- hydroxylated monoclinic ZrO2(-111), with 4.5 bridging OH per nm², surface Zr atom (bonded to H and 6 O; 1.2 Å below the adsorbate-free surface's top heavy atom) beside intact adsorbed Si2H6, coverage 0.75 per nm²: HSE06 ΔSCF on r2SCAN+rVV10 geometries (remark: its lab check passed, but had no case like this; a bond of the surface opens; less sure for a transition metal in a compound) ΔBE(Zr 3d5/2) vs. the substrate peak 0.04 eV